Calculated properties

rev-vdW-DF2 run on reaction Al(C2H5)(EtCp)* → Al(EtCp)* + C2H5* on Al/Ir-terminated IrAl(110) (remark: this method puts whole depositions too far uphill) finished: reaction energy with each species adsorbed separately = 0.22 eV
optB88-vdW//rev-vdW-DF2 run on dissociation of adsorbed CH3C(C)CH2 into adsorbed CH3C(C)CH and H on Ru(10-15) (remark: not checked against measurements) finished: reaction energy with each species adsorbed separately = -0.36 eV
r2SCAN+rVV10//rev-vdW-DF2 run on the reaction cyclo[CH(SiCl)CHCHCHCH]* → (Cp)* + SiCl* on Si-terminated C54-TiSi2(111) (remark: not checked against measurements; the surface itself rearranges) finished: reaction energy with each species adsorbed separately = -0.03 eV
r2SCAN+rVV10//rev-vdW-DF2 run on the reaction CH3NCH* → CH3NC* + H* on Si-terminated MnP-type RhSi(011) (axes b < a < c) (remark: not checked against measurements) finished: reaction energy with each species adsorbed separately = 0.73 eV
rev-vdW-DF2 run on the reaction MoH2(Cp)* → MoH(Cp)* + H* on Si-terminated tetragonal MoSi2(112) (remark: this method puts whole depositions too far uphill) finished: reaction energy with each species adsorbed separately = -0.96 eV
rev-vdW-DF2//r2SCAN+rVV10 run on amorphous Al2O3 with 7.2 OH per nm², reaction O-H* + MoOF4 → O-MoOF3* + HF at a full inhibitor layer of acetylacetone (enol) (bound by Hacac + OH* → C5H7O2* + H2O; 3.6 per nm²), less one molecule per cell,, 1.11 nm² cell (remark: not checked against measurements; one patch of a glass that a learned potential made; the slab has a lower form) finished: ΔE_rxn (separated reactants → adsorbed products) = -1.14 eV, reaction energy from the separated reactants to the separated products = -0.75 eV
rev-vdW-DF2 run on the reaction Ta((CH3)3CN)(N(CH3)2)* → Ta((CH3)3CN)* + N(CH3)2* on Al-terminated Al3Ta(110) (remark: this method puts whole depositions too far uphill) finished: reaction energy with each species adsorbed separately = 0.66 eV
r2SCAN+rVV10//rev-vdW-DF2 run on the reaction SiBrN(CH3)2* → N(CH3)2* + SiBr* on Si-terminated TiSi(210) (axes b < c < a) (remark: not checked against measurements) finished: reaction energy with each species adsorbed separately = 0.62 eV
RPBE//r2SCAN+rVV10 run on otherwise hydrogen-covered 4H-SiC(0001), reaction C2H2(g) → C2H2* (addition to dangling bonds; one C atom bonds to each site) at two neighbouring top atoms (bare Si and bare Si), A = 0.98 nm² per surface cell (remark: not checked against measurements; its electronic state is in doubt) finished: energy of reaction, from isolated reactants to product = -3.66 eV
optB88-vdW//rev-vdW-DF2 run on reaction Mo(PhMe)* → Mo* + PhMe* on Mo(110) (remark: this method puts whole depositions too far uphill) finished: reaction energy with each species adsorbed separately = -0.08 eV
optB88-vdW//rev-vdW-DF2 run on cyclo[CCCH2CH2CCHCHCH2]_ad + O_ad → cyclo[CCCH2CHCCHCHCH2]_ad + OH_ad on the (211) surface of Rh (remark: not checked against measurements) finished: reaction energy with each species adsorbed separately = -0.19 eV
optB88-vdW//r2SCAN+rVV10 run on clean W(110) surface, reaction [C2H5S]* + HfCl4 → Cl* + [C2H5S]HfCl3* at a full inhibitor layer of ethanethiol (bound by EtSH → C2H5S* + ½ H2; 6.1 per nm²), less one molecule per cell,, A = 1.48 nm² per cell (remark: not checked against measurements; the separated products may be too high) finished: reaction energy from the separated reactants to the separated products = 0.75 eV
optB88-vdW//rev-vdW-DF2 run on CH3CH2CH2* dissociation into CH3CH2CH* + H* on ScSi(010) (Sc/Si termination, c < a < b setting) (remark: not checked against measurements; the program warned about an electronic state) finished: reaction energy with each species adsorbed separately = 0.77 eV
optB88-vdW//rev-vdW-DF2 run on splitting of an adsorbed C2H6 molecule into 2 CH3 adspecies on Co/Si-terminated CoSi(100) (remark: not checked against measurements) finished: reaction energy with each species adsorbed separately = 0.04 eV
r2SCAN+rVV10 run on α-cristobalite SiO2(101) surface with a single-silanol density of 4.9 nm⁻², reaction O-SiMe3* + AlCl3 → O-AlCl2* + SiMe3Cl (inhibitor's displacement; following O-H* + SiMe3(NMe2) → O-SiMe3* + HNMe2; the grafted Si is bonded to one O of the surface), A = 1.63 nm² per surface cell (remark: not checked against measurements; other bonds change too) finished: reaction energy from separated reactants to separated products = -0.87 eV, reaction energy excluding product desorption (separated reactants to adsorbed products) = -1.47 eV, energy needed to release the adsorbed product into the gas phase = 0.60 eV
RPBE//rev-vdW-DF2 run on SiICH2CHCH2* dissociation into CH2CHCH2* and SiI* on the Ni/Si-terminated NiSi(111) surface (remark: not checked against measurements; the surface itself rearranges) finished: reaction energy with each species adsorbed separately = -0.76 eV